Computed values

1. 4H-SiC in P63mc, Be on Si's site next to interstitial H, 4H polytype, charge 0, spin 1/2, on the quasi-cubic site of Si, about C1 symmetry, nucleus: Si with 4 C at 1.86 to 1.90 Å, 1.86 Å from the atom with the most spin: r2SCAN on HSE06 geometries (remark: the isotropic part lacks core polarization) isotropic ²⁹Si hyperfine parameter A_iso 16.1 MHz, ²⁹Si anisotropic hyperfine parameter b (with A∥ = a + 2b) 0.32 MHz